Computed values

transition-state theory on HSE06-D3(BJ)//r2SCAN+rVV10 (no better than guessing on published processes) run on bare Si(100), with buckled dimers (p(2×2)) versus amorphous Si2N2O with 1.7 NH2, 3.4 OH and 3.4 NH per nm², initial uptake of SiHCl3 with no inhibitor, precursor at 10 Pa (remark: r2SCAN+rVV10 missed its lab check on sticking probabilities; first steps on ideal surfaces, not a film's selectivity; one patch of a glass that a learned potential made; the slab has a lower form; this approach missed its lab check on selectivity) finished: number of orders of magnitude by which the uptake rate on bare Si exceeds that on Si2N2O at 400 °C = 1.8, number of orders of magnitude by which the uptake rate on bare Si exceeds that on Si2N2O at 500 °C = 1.8, number of orders of magnitude by which the uptake rate on bare Si exceeds that on Si2N2O at 600 °C = 1.6